{"compound": "zinc-blende gallium arsenide", "system": "Si_As–V_Ga center, charge -1, spin 1/2, about Cs symmetry, nucleus: As with 3 Ga at 2.46 Å, with the most spin", "method": "r2SCAN on HSE06 geometries", "remark": "this charge is never the stable one; the isotropic part lacks core polarization; in a test radical the isotropic part was over 25% off the all-electron value", "isotropic part of the ⁷⁵As hyperfine interaction [MHz]": 290, "⁷⁵As anisotropic hyperfine constant b (A∥ = a + 2b) [MHz]": 182}